{"compound": "PbYCuTe3", "space_group": "Cmcm", "method": "r2SCAN+rVV10 shifted to the HSE06 gap", "calculated onset above band gap [eV]": 0.67, "onset of direct absorption at 10 per μm [eV]": 2.25, "direct absorption at 589 nm [per μm]": 5.2, "efficiency of an ideal solar cell 0.5 μm thick by direct absorption [%]": 15.7}
{"compound": "CoAgZn6", "space_group": "No. 25", "method": "r²SCAN", "energy of formation [eV per atom]": 0.00}
{"compound": "CsRbSnF4", "space_group": "No. 107", "method": "r2SCAN + SOC", "valence spin splitting [meV]": 5, "valence spin splitting coefficient α [eV Å]": 0.12, "conduction spin splitting [meV]": 0.00, "conduction spin splitting coefficient α [eV Å]": 0.07}
{"compound": "Au4BrCl3", "space_group": "No. 35", "method": "HSE", "calculated least direct gap [eV]": 2.76, "calculated band gap with spin-orbit coupling [eV]": 2.71, "calculated least direct gap with spin-orbit coupling [eV]": 2.71}
{"compound": "C10H8Cl2Cu2N2", "space_group": "P-1", "method": "HSE", "calculated band gap [eV]": 2.53}
{"compound": "Na2AgF4", "space_group": "No. 14", "method": "r²SCAN", "largest spin moment within a sphere [μB]": 0.56, "best other order less best altermagnet [meV per magnetic atom]": -1.1}
{"compound": "TlBa2NbO6", "space_group": "I4/m", "method": "r2SCAN + SOC", "valence spin splitting [meV]": 0.00, "valence spin splitting coefficient α [eV Å]": 0.00, "conduction spin splitting [meV]": 0.00, "conduction spin splitting coefficient α [eV Å]": 0.00}
{"compound": "NbWMo", "space_group": "No. 12", "method": "r²SCAN", "electrons per atom (filled shells, Nb 4d)": 4.2, "band centre from the Fermi level (filled shells, Nb 4d) [eV]": -2.32, "electrons per atom (filled shells, W 5d)": 4.9, "band centre from the Fermi level (filled shells, W 5d) [eV]": -2.45, "electrons per atom (filled shells, Mo 4d)": 5.2, "band centre from the Fermi level (filled shells, Mo 4d) [eV]": -2.47}
{"compound": "C9H18ClNO2", "space_group": "No. 4", "method": "r2SCAN+rVV10", "electron density of states mass [m_e]": 11, "effective density of conduction states at 300 K [per cm³]": 9.6e+20, "distance to the next conduction band [eV]": 0.00, "hole mass [m_e]": 23, "hole density of states mass [m_e]": 18, "effective density of valence states at 300 K [per cm³]": 1.9e+21}
{"compound": "Sc2Ni2Ga3", "space_group": "C2/m", "method": "r²SCAN", "electrons per atom (filled shells, Ga 4p)": 2.5, "band centre from the Fermi level (filled shells, Ga 4p) [eV]": -3.36}
{"compound": "KRaCuF6", "space_group": "No. 149", "method": "r²SCAN", "nearest neighbours (Cu–F) [Å]": 1.90, "nearest neighbours (K–F) [Å]": 2.54, "nearest neighbours (Ra–F) [Å]": 2.70}
{"compound": "Li5SbS4", "space_group": "Immm", "method": "r²SCAN", "electron mass (along a) [m_e]": 0.23, "electron mass (along b) [m_e]": 0.99, "electron mass (along c) [m_e]": 1.8}